Simulation summary

formula, symmetry, theory, remark, result
orthorhombic AuLa4Te3, "Cmmm, No. 65", r2SCAN+rVV10, "metallic, and in good metals electrons carry most of the heat", bulk over shear modulus 2.30; longitudinal sound speed 3.60 km/s; transverse sound speed 1.89 km/s; mean sound speed 2.11 km/s; Debye temperature 196 K; minimum lattice thermal conductivity 0.40 W/(m K)
orthorhombic Zn5CoTi6, "Immm, No. 71", r²SCAN, -, plasma frequency 1.60 eV; rms Fermi velocity 1.93 ×10⁵ m/s; resistivity times mean free path 40.1 ×10⁻¹⁶ Ω m²; lowest plasma frequency 1.40 eV; highest plasma frequency 1.88 eV; resistivity times mean free path along best axis 30.8 ×10⁻¹⁶ Ω m²
trigonal ordered BiSeI0.5Br0.5, "P3m1, No. 156", r2SCAN shifted to the HSE06 gap with spin–orbit coupling, -, calculated onset above band gap 0.02 eV; onset of direct absorption at 10 per μm 1.70 eV; direct absorption at 589 nm 16 per μm; efficiency of an ideal solar cell 0.5 μm thick by direct absorption 28.7 %
monoclinic ZnPtPdLa2, "P2_1/m, No. 11", r²SCAN, -, field gradient Vzz (Pd) 9.27 ×10²¹ V/m²; field gradient's asymmetry (Pd) 0.92; quadrupole coupling size (Pd) 148 MHz; highest NQR line (Pd) 39.6 MHz; field gradient Vzz (Zn) -3.01 ×10²¹ V/m²; field gradient's asymmetry (Zn) 0.02
tetragonal CdLiRbS2, "I-4m2, No. 119", r2SCAN+rVV10, -, nearest neighbours (Cd–S) 2.54 Å; nearest neighbours (Li–S) 2.54 Å; nearest neighbours (Rb–S) 3.55 Å
monoclinic RhPdTe4, "P2/m, No. 10", r2SCAN+rVV10, -, states at the Fermi level per eV per atom of its element (Pd 4d) 0.15; states at the Fermi level per eV per atom of its element (Rh 4d) 0.21; states at the Fermi level per eV per atom of its element (Te 5s) 0.016; states at the Fermi level per eV per atom of its element (Te 5p) 0.36
tetragonal ZnPt5Rh4, "P4/mmm, No. 123", r²SCAN, -, formation energy -0.1 eV per atom
RuIrPdPt, P4mm, r²SCAN, -, elastic constant (C11) 536 GPa; elastic constant (C12) 133 GPa; elastic constant (C13) 195 GPa; elastic constant (C33) 403 GPa; elastic constant (C44) 133 GPa; elastic constant (C66) 119 GPa
monoclinic SnTlAsTe3, "P2_1/m, No. 11", r2SCAN+rVV10, -, states at Fermi level with spin-orbit coupling 0.12 per eV per atom
monoclinic HfMnNa2Te4, "P2/m, No. 10", r2SCAN+rVV10, -, energy above hull 22 meV/atom; cohesive energy 3.74 eV/atom; density 5.87 g/cm³; formation energy with spin-orbit coupling -0.931 eV/atom
orthorhombic ZnGdTlSe3, "Cmcm, No. 63", HSE, -, calculated least direct gap 2.73 eV; calculated band gap with spin-orbit coupling 2.58 eV
tetragonal FrBr2, "I4/mmm, No. 139", r2SCAN+rVV10, -, formation energy -1.3 eV per atom